DFT results

According to HSE06, interstitial H near the interface of amorphous Al2O3 on amorphous In3GaZn2O8 (3.6 Å into the amorphous In3GaZn2O8 from interface 2, bonded to 1 O at charge +1, bonded to 1 In + 1 Zn at charge -1) (remark: one site in one model; one charge is only metastable; the glass itself may hold the carrier; this method missed its lab check; includes rebonding) has a configuration coordinate displacement ΔQ for the +1/-1 transition of 13.8 amu^½ Å.

According to B2GP-PLYP-D3(BJ)//ωB97X-D3(BJ), the dipolar dissociation (DD) channel e⁻ + CrOCl3 → O⁻ + [CrCl3]⁺ + e⁻ (gas phase) (remark: not checked against measurements; spin-contaminated) has a 0 K thermochemical threshold energy of 12.30 eV.

At the r²SCAN+rVV10 level, HBr adsorbed on Si(100)-(2×1), with one H on each dimer atom (coverage 0.85 per nm², intact) (remark: not checked against measurements) shows an adsorption energy, defined as E(adsorbate/surface) − E(surface) − E(free adsorbate) of -0.17 eV.

At the rev-vdW-DF2 on r²SCAN+rVV10 geometries level, the reaction Si-H + H2O → Si-OH + H2 of one molecule with one Si-H bond in hydrogenated amorphous silicon (a-Si:H) containing 10% hydrogen (H12Si108 supercell) (at one 1.5 Å bond picked as typical, with the attacked Si bonded to 2 H and 2 Si, and the leaving H to 1 Si) (remark: barely checked against measurements; a learned potential made the glass; some cells of the glass have a lower form; probably about 0.2 eV too low, to judge by coupled cluster on molecules) shows a reaction barrier measured from the free molecule and the empty glass of 1.32 eV.

At the PBE0-D3(BJ)//ωB97X-D3(BJ) level, the gas-phase ion-pair formation e⁻ + HfCl3(NMe2) → HfCl2(NMe2)⁺ + Cl⁻ + e⁻ (remark: not checked against measurements) shows a 0 K thermochemical threshold energy of 8.51 eV.

At the r2SCAN level, an O atom (bonded to 2 In and 1 Ga; 3.76 Å from the defect) at interstitial H (charge +1; as a hydroxyl; nearest metals Ga at 2.5 Å, In at 2.5 Å, In at 2.5 Å, Zn at 2.7 Å and In at 3.3 Å) in amorphous oxide with a metal composition of In:Ga:Zn = 4:1:1 (remark: such values missed their lab check; a learned potential made the glass) shows a ¹⁷O C_Q of 4.56 MHz and an asymmetry η_Q of the quadrupole coupling tensor of 0.10.

At the harmonic transition-state theory on rev-vdW-DF2 level, the loss of one H atom from adsorbed CH2CNHC to the Co(0001) surface, leaving CH2CNC* and H* (remark: this method missed its lab check on barriers) shows a log10 k_fwd (s⁻¹) at 200 °C of 2.6, a log10 k_fwd (s⁻¹) at 300 °C of 4.5, a log10 k_fwd (s⁻¹) at 400 °C of 5.8 and a log10 of the backward rate constant in site⁻¹ s⁻¹ at 300 °C and unit coverages of 3.3.

At the B2GP-PLYP-D3(BJ)//ωB97X-D3(BJ) level, the P(CF3) + H⁻ channel of DEA to gaseous PH(CF3) (remark: not checked against measurements) shows a 0 K thermochemical threshold energy of 2.70 eV.

At the r2SCAN level, wurtzite GaN containing 41.7 at.% scandium relative to total cations (no applied stress, one quasirandom Ga28Sc20N48 supercell, single-domain homogeneous reversal by way of the h-BN-type structure) shows a half of the polarisation reversal 2P_s along the c-axis of 111.9 μC/cm².

At the r²SCAN ΔSCF level, a Ga atom (neighbours O at 1.82, 1.84, 1.87 and 1.88 Å; nearest metal Zn at 2.85 Å) in amorphous Ga-Zn-O with Ga:Zn = 1:2 (quenched structure 2, no defects) (remark: not checked against measurements; a learned potential made the glass) shows a Ga 2p core-level binding energy shift relative to the Ga average in the defect-free film of -0.37 eV.

At the r²SCAN+rVV10 level, Zn/Ti co-substituted wurtzite AlN with cation-site fractions of 8.33% Zn and 8.33% Ti ((0001) film, +1% biaxial strain, one Al40Zn4Ti4N48 SQS) shows an effective coordination number of nitrogen of 3.9 and a mean N bond length of 1.909 Å.

At the rev-vdW-DF2 level, the reaction SiCl3OCH3* → SiCl2OCH3* + Cl* on Si-terminated NbSi2(10-12) (remark: not checked against measurements) shows a reaction energy for separately adsorbed reactants and products of -1.42 eV.

According to r²SCAN on r²SCAN+rVV10 geometries, a Cl atom (in BCl2; bonded to B, and to Zn of the surface) of reacted BCl3 (split into BCl2 (on O and Zn) and Cl (on Ga)) on bare amorphous InGaZnO4 (coverage 0.86 per nm²) (remark: one small patch, and a learned potential made the glass; other products may be lower) has a ground-state Bader charge of Cl of -0.69 e, a Bader charge on core-ionised Cl, counting the hole's positive charge of 0.01 e and a gain in QTAIM electron population of the adsorbate due to the core hole (exaggerates the charge transfer) of 0.20.

According to r²SCAN+rVV10, the reaction Ge2H6(g) + H* → GeH3* + GeH4(g) (exchange with a surface group; the molecule's Ge atom gives one of its own H atoms to the leaving group, and takes the surface's) at a surface Ge atom on hydrogen-terminated Ge(001)-2×1 surface (2.56 nm² surface cell) has a formed Ge-Ge bond length in the final state (FS) of 2.42 Å and a new Ge-H bond length in the product of 1.53 Å.

According to rev-vdW-DF2, a (211)-oriented surface of scandium trialuminide [Pm-3m] (outer planes as cut: AlSc/Al2/AlSc/Al2 at depths of 0.0/0.8/1.7/2.5 Å) (remark: not checked against measurements) has a workfunction of 4.0 eV.

According to r2SCAN, interstitial N (N(i)) diffusion in B3 aluminium arsenide (path: the lowest for long-range travel, charge -1) (remark: not checked against measurements) has a lowest principal value of the elastic dipole difference, saddle point minus orientation-averaged ground state (positive = expansive) of -6.7 eV, an intermediate principal value of the saddle-point elastic dipole tensor relative to the orientation-averaged ground state (positive = expansive) of -1.8 eV and a largest principal value of the saddle-point elastic dipole tensor relative to the orientationally averaged ground-state dipole tensor (positive for lattice expansion) of 4.1 eV.

At the r²SCAN-D4/SMD//B3LYP-D4 level, the HF-mediated hydrolysis of the Si–Br bond on halogen-etched silicon in aqueous media (cluster model: SiH2(SiH3)–Br) (3 additional explicit H₂O, etchant at 1 mol L⁻¹, associative reaction path) (remark: this method missed its lab check; the change with temperature is unreliable; rough, as its top isn't a saddle) shows a log10 of the per-bond transition state theory rate in s⁻¹ at 80 °C in 1 M etchant of 6.5.

According to r²SCAN ΔSCF on r²SCAN+rVV10 geometries, an O atom (in C12H29HfO4; bonded to C and Hf; one of 3 alike) of reacted Hf(OiPr)4 (turned into C12H29HfO4 (with H from the slab, on O)) on SiO2(101) (α-cristobalite, single SiOH: 4.9 nm⁻²) (surface coverage 0.61 nm⁻²) (remark: its lab check passed, but had no case like this; other products may be lower) has an O 1s BE (vs. E_vac of the adsorbate-free surface, one-point calibration to experiment) of 536.03 eV, an O 1s core-level shift with respect to the substrate line of -1.94 eV, an initial-state contribution to the O 1s core-level shift relative to the substrate peak of -1.25 eV and an O 1s final-state shift vs. the substrate line of -0.69 eV.

According to harmonic transition-state theory on RPBE//rev-vdW-DF2, SiBr* dissociation to Br* and Si* on the Mo(110) surface (remark: the saddle is mainly another motion than the bond's breaking) has a log10 k_fwd (s⁻¹) at 200 °C of 8.3, a log10 k_fwd (s⁻¹) at 300 °C of 9.0, a log10 k_fwd (s⁻¹) at 400 °C of 9.4 and a log10 of the backward rate constant in site⁻¹ s⁻¹ at 300 °C and unit coverages of 3.5.

At the PBE0-D3(BJ)/SMD//B3LYP-D4 with 12 explicit outer waters level, the dissociation equilibrium [Hf(OH)2(H2O)6]²⁺ ⇄ H⁺ + [Hf(OH)3(H2O)4]⁺ + H2O in aqueous medium (remark: the same calculation in ωB97M-V/SMD missed its lab check; the method's mean absolute error on like measurements is 2.2 log units) shows an acid ionization constant (pK_a) at 25 °C of -0.7.

According to r²SCAN+rVV10, MoCl5 adsorbed on a full inhibitor layer of butylphosphonic acid (bound by BuPO3H2 + OH* → PC4H10O3* + H2O; 3.3 per nm²) on a-HfO2 with an OH site density of 6.7 sites/nm² (1.19 nm² supercell) (remark: not checked against measurements; one patch of a glass that a learned potential made; the adsorbed precursor has a lower state, perhaps behind a barrier) has an adsorption energy of the intact molecule, negative when bound of -0.57 eV.

According to rev-vdW-DF2, Ti(CH3CH(CH3)OH)(CH3CH(CH3)O)2N adsorbed on N/Ti-terminated TiN(100) has an adsorbate net charge from Bader charge analysis of -0.81 e, a ΔΦ upon adsorption (1 adsorbate per 1.34 nm²) of -0.43 eV and a wavenumber of the stiffest harmonic adsorbate mode of 3281 1/cm.

At the HSE06 level, a Li interstitial (Li(i)) in bromellite (beryllium monoxide) (chemical potentials referenced to the elemental phases) (remark: a lower state may be missing; not checked against measurements) shows a defect formation energy at mid-gap of 2.16 eV, a lowest-formation-energy charge state at midgap of 1 e, a formation energy in the +1 charge state with the Fermi level at the valence band maximum of -2.63 eV and a formation energy in the 0 charge state with the Fermi level at the valence band maximum of 5.90 eV.

At the r²SCAN+rVV10 level, an adatom of H on free-standing monolayer MoS2 (2H) under 2% biaxial tension (remark: the carrier is lower when delocalised; such values missed their lab check) shows a charge-state transition level (0/−1) referenced to the VBM of 1.63 eV, a charge-state transition level (0/−1) under the CBM of -0.33 eV and a vacuum-referenced (0/-1) charge transition level of -4.39 eV.